r2SCAN+rVV10 gives the In(101)/W2C(111) interface a W_sep of 2.36 J/m^2, an interfacial work of adhesion (bounded above by 2γ of the metal) of 1.03 J/m^2, a wetting angle of 0 degrees and an interfacial spacing d of 1.64 Å.
r2SCAN+rVV10 with HSE06 band edges predicts that Fd-3m LuRh2(110) on Fd-3m Ca2Nb2O7(110) (remark: this method failed a lab check: a barrier's change between two metals on one substrate) has a φBn of 0.200 eV and a φBp of 2.73 eV.
r2SCAN+rVV10 with HSE06 band edges gives the rhombohedral NaErS2(0001)/hexagonal MoTe2(0001) heterointerface (remark: 4f levels left out) a valence band offset (film relative to the substrate) of 0.394 eV and a conduction band offset (film relative to the substrate) of 2.32 eV.
r2SCAN+rVV10 gives the Ru(0001)/MoN(0001) interface a W_sep of 3.97 J/m^2, an interfacial work of adhesion (bounded above by 2γ of the metal) of 3.97 J/m^2, a wetting angle of 77.1 degrees and an interfacial spacing d of 1.27 Å.